1. Zn4Hf3ZrO12 (R3, no. 146): PBE (remark: doubtful: it includes the strain energy of another functional's geometry) energy of mixing from ZnZrO3 and ZnHfO3 in the R3c structure 0.141 meV/atom